PoSbBr (P3m1), Ta on the Po site, sublattice concentration 1/9 by AM05+SOC (remark: doubtful: the moment doesn't fit the electron count, so bands are partly filled on this k-mesh) → total spin moment per cell 0.669 Bohr magnetons, highest spin moment of any atom 0.301 Bohr magnetons, maximum absolute local orbital moment 0.239 Bohr magnetons